First-principles data

formula & symmetry & system & theory & result \\
\hline
HfSi$_{2}$ & C2/c & Al replacing Hf, on 1 of 10 sublattice sites & DFT-HSE06 & substitution energy E$_{sub}$ 3.82 eV \\
Zr$_{6}$CoSn$_{2}$ & P$\bar{6}$2m & - & DFT-r2SCAN & average DOS within approximately ±0.4 eV of the Fermi level 0.969 states/eV per atom \\